{"compound": "alpha-PdCl2(110)", "system": "reaction Pd* + 2 Cl* + 2 PMe3(g) → Pd vacancy + PdCl2(PMe3)2(g) at a top Pd atom (originally bonded to 4 Cl), cell area 1.55 nm²", "method": "r²SCAN+rVV10", "remark": "not checked against measurements", "overall reaction energy per atom removed [eV]": 0.07}
{"compound": "hafnium silicate (HfSiO4)", "space_group": "I4_1/amd, #141", "system": "Ni_Hf defect, charge -1, spin 3/2, about Cs symmetry, nucleus: O with 1 Si at 1.63 Å, 1 Ni at 2.10 Å and 1 Hf at 2.21 Å, 2.1 Å from the atom with the most spin, mean of 2 alike", "method": "DD-PBE0 on HSE06 geometries", "remark": "the sign means little, as η is near 1", "quadrupole coupling eQVzz/h of ¹⁷O [MHz]": -4.16}
{"compound": "4H-silicon carbide", "space_group": "P6_3mc, #186", "system": "vanadium atom occupying a silicon lattice site complexed with a sulfur atom occupying a carbon lattice site, 4H polytype, charge +2, spin 1/2, on the quasi-cubic site of C and the quasi-cubic site of Si, about Cs symmetry, nucleus: C with 3 Si at 1.87 to 1.92 Å and 1 V at 1.88 Å, 1.88 Å from the atom with the most spin", "method": "DFT-HSE06", "isotropic ¹³C hyperfine coupling a [MHz]": -18.5, "axial ¹³C hyperfine coupling b (A∥ = a + 2b) [MHz]": -2.49, "net spin on the atom (in its Voronoi cell) [electrons]": -0.053, "net s spin on the atom (in its PAW sphere) [electrons]": -0.004, "net p spin on the atom (in its PAW sphere) [electrons]": -0.036}
{"compound": "W", "space_group": "Pm-3n", "system": "Pd migration by the interstitial mechanism", "method": "optB86b-vdW on r²SCAN geometries", "remark": "not checked against measurements; activation energies built on it missed their lab check", "migration barrier (in all three dimensions) [eV]": 0.42}
{"compound": "wurtzite gallium nitride", "system": "(V_Ga–Mn_Ga) defect complex, charge +2, spin 5/2, about Cs symmetry, nucleus: Ga with 4 N at 1.93 to 1.94 Å, 5.57 Å from the atom with the most spin, mean of 2 alike", "method": "PBEsol on HSE06 geometries", "remark": "a state with opposed spins is lower; the ground state is unsure; not a gapped ground state in this method", "quadrupole coupling eQVzz/h of ⁶⁹Ga [MHz]": 10.4, "net spin on the atom (in its Voronoi cell) [electrons]": -0.001}
{"compound": "free-standing rutile (P42/mnm) TiO2(110) slab with 6 cation layers", "system": "2 In_Ti and 1 V_O in a bare 2×1 cell of 38 Å², dopants in the first subsurface cation layer", "method": "r²SCAN on r²SCAN+rVV10 geometries", "remark": "not checked against measurements", "solution energy (taking up bixbyite In2O3 and giving off rutile TiO2) [eV per In]": 1.179, "change on doping in the vacuum-level step (face near the dopants minus far face) [eV]": -0.34}
{"compound": "amorphous indium-zinc oxide (2:1 In:Zn)", "system": "O atom (bonded to 2 In and 1 Zn; to 3 In and 1 Zn without the defect; 3.68 Å from the defect) at interstitial H (charge -1; as a hydroxyl; nearest metals Zn at 2.5 Å, In at 2.6 Å, In at 2.6 Å, Zn at 2.7 Å and In at 2.9 Å)", "method": "DFT-r2SCAN", "remark": "such values missed their lab check; a learned potential made the glass; it may ionize in a larger cell; metals trap two of the electrons, and in HSE06 such forms are almost never as stable as charge +1; includes a lasting rearrangement of the glass", "quadrupole coupling C_Q of ¹⁷O [MHz]": 4.09, "field-gradient asymmetry η": 0.23}
{"compound": "rock salt-type GaN:Zn,Ge (16.7% Zn, 16.7% Ge, relative to all cations)", "system": "zero stress, one Ga32Zn8Ge8N48 special quasirandom structure (SQS)", "method": "DFT-PBEsol", "remark": "the same calculation in r2SCAN+rVV10 missed its lab check", "energy relative to the wurtzite phase [meV per formula unit]": 767.1}
{"compound": "SiO2-on-Si(001) system compressed by 1.5% along both in-plane axes", "system": "Si atom (bonded to 1 H at 1.52 Å and 4 O at 1.70 to 1.72 Å; bonded to the added H; 5.4 Å into the amorphous SiO2 from the interface) at interstitial H (charge -1; 5.1 Å into the amorphous SiO2 from the interface) in a stack", "method": "DFT-HSE06", "remark": "one small model of the interface", "intrinsic-atomic-orbital (IAO) charge of Si (ground state) [e]": 1.57}
{"compound": "single Y atom on freestanding InSe monolayer with one Se vacancy in the top Se layer", "system": "at its adsorption site for approach from above, sheet supercell of 63 atoms", "method": "r²SCAN+rVV10", "highest filled level relative to the vacuum (on the atom's side) [eV]": -4.71, "lowest empty level relative to the vacuum (on the atom's side) [eV]": -4.03}
{"compound": "HfO2", "space_group": "Pca21", "system": "C on O's site next to Si on Hf's site, charge +4, at a 4-fold site of O, C1 symmetry, atom: the defect's Si, with 4 O, 1 C and 1 Hf as neighbours", "method": "DFT-r2SCAN", "single-atom (Einstein) wavenumber (stiffest axis, with all other atoms held) [cm-1]": 684, "single-atom (Einstein) wavenumber (middle axis, with all other atoms held) [cm-1]": 624, "single-atom (Einstein) wavenumber (softest axis, with all other atoms held) [cm-1]": 436}
{"compound": "amorphous indium-gallium oxide (3:1 In:Ga)", "system": "O atom (bonded to 3 In and 1 Ga; 2.55 Å from the defect) at interstitial H (charge -1; as H on metal; nearest metals Ga at 1.6 Å, Ga at 2.9 Å, In at 2.9 Å, In at 3.0 Å and Ga at 3.2 Å)", "method": "DFT-r2SCAN", "remark": "such values missed their lab check; a learned potential made the glass; usually not the lowest form at this charge", "quadrupole coupling C_Q of ¹⁷O [MHz]": 1.48, "field-gradient asymmetry η": 0.65}
{"compound": "amorphous oxide with a metal composition of In:Ga:Zn = 2:1:3", "system": "O atom (bonded to 2 In and 2 Zn; 3.63 Å from the defect) at interstitial H (charge +1; as a hydroxyl; nearest metals In at 2.6 Å, Ga at 2.6 Å, In at 2.7 Å, In at 3.1 Å and In at 3.2 Å)", "method": "HSE06 on r²SCAN geometries", "remark": "such values missed their lab check; a learned potential made the glass; includes a lasting rearrangement of the glass; the sign means little, as η is near 1", "quadrupole coupling C_Q of ¹⁷O [MHz]": -1.86}
{"compound": "Hf(N(CH3)2)3(NH2)Cp adsorbed on Hf/N-terminated HfN(100)", "method": "rev-vdW-DF2", "longest C-C bond length within the adsorbate [Å]": 1.42}
{"compound": "amorphous indium-gallium oxide (2:1 In:Ga)", "system": "In atom (bonded to 6 O; 3.92 Å from the defect) at an O vacancy holding two H (charge 0; as two H on metals; the missing O was bonded to 2 In and 2 Ga; nearest metals In at 1.9 Å, Ga at 2.1 Å, In at 2.1 Å, Ga at 2.9 Å and Ga at 3.4 Å)", "method": "DFT-r2SCAN", "remark": "such values missed their lab check, which had only other elements; a learned potential made the glass; includes a lasting rearrangement of the glass", "quadrupole coupling C_Q of ¹¹⁵In [MHz]": 206, "field-gradient asymmetry η": 0.30}
{"compound": "zincblende GeSi", "system": "Re_Si defect, an ordered alloy, charge 0, spin 1/2, about D2d symmetry, nucleus: Si with 4 Ge at 2.40 to 2.41 Å, 3.93 Å from the atom with the most spin, mean of 8 alike", "method": "r²SCAN on HSE06 geometries", "remark": "the isotropic part lacks core polarization", "isotropic ²⁹Si hyperfine coupling a [MHz]": -26.5, "axial ²⁹Si hyperfine coupling b (A∥ = a + 2b) [MHz]": -2.67}